r2SCAN+rVV10 run on organosilicate glass (SiCOH) with CH3/Si = 2/3 (Si27C18O45H54 model), one triplet O2 molecule, at the top of the barrier in one periodic cell's bottleneck, closest contact 2.57 Å between O of the gas and H of the glass, opening centred 1.75 Å from the nearest atom of the undisturbed structure (remark: the glass is a bond-switching model; the search can miss sites where the gas takes an electron or reacts; what the saddle joins is unconfirmed; the top is approximate, as no saddle converged) finished: harmonic wavenumber ν̃ of the highest-frequency guest mode in a rigid glass matrix = 1640 cm⁻¹, 2nd highest harmonic vibrational wavenumber of the guest in the rigid glass = 150 cm⁻¹, 3rd highest harmonic normal-mode frequency of the gas species with the glass network fixed = 90 cm⁻¹, 4th largest harmonic wavenumber of the guest species with the host immobilized = 60 cm⁻¹, 5th largest harmonic wavenumber of the guest species with the host immobilized = 40 cm⁻¹
r2SCAN+rVV10 run on low-density amorphous SiO2, one Cl2 molecule, solute at rest in its lowest-energy site in one amorphous cell, centred 3.65 Å from the nearest atom of the solute-free host, minimum solute–host separation r(Cl–O) = 2.79 Å (remark: the glass is a bond-switching model) finished: harmonic wavenumber ν̃ of the highest-frequency guest mode in a rigid glass matrix = 530 cm⁻¹, 2nd highest harmonic vibrational wavenumber of the guest in the rigid glass = 100 cm⁻¹, 3rd highest harmonic normal-mode frequency of the gas species with the glass network fixed = 70 cm⁻¹, 4th largest harmonic wavenumber of the guest species with the host immobilized = 60 cm⁻¹, 5th largest harmonic wavenumber of the guest species with the host immobilized = 20 cm⁻¹